formula; case; theory; remark; lower bound on log10 of the ratio of uptake rates, Ru(0001) to Ta2O5, at 150 °C; upper limit of log10 of the uptake rate on Ru(0001) over that on Ta2O5 at 150 °C
clean Ru(0001) vs. amorphous Ta2O5 with 4.7 OH/nm²; "initial uptake of tricarbonyl(trimethylenemethane)ruthenium after the inhibitor aniline (100 Pa; a full layer wherever it stays), precursor at 10 Pa"; transition-state theory on r2SCAN+rVV10 (no better than guessing on published processes); "this method missed its lab check on sticking probabilities; first steps on ideal surfaces, not a film's selectivity; one patch of a glass that a learned potential made; the limits are for a further step that takes 1 s or no time; the slab has a lower form; this approach missed its lab check on selectivity; uptake on Ru(0001) may be too high; uptake on Ta2O5 may be too low"; 7.5; 8.7